Simulation summary

r²SCAN + T-matrix and Boltzmann transport predicts that Ti on Si's site in 4H-SiC (space group P63mc) (4H polytype, quasi-cubic (k) Si site, neutral, 1e20 defects/cm³) (remark: this method missed its lab check) has a lattice thermal conductivity perpendicular to the c axis at 300 K of 251 W/m·K and a lattice contribution to the thermal conductivity in the c direction at 300 K of 213 W/m·K.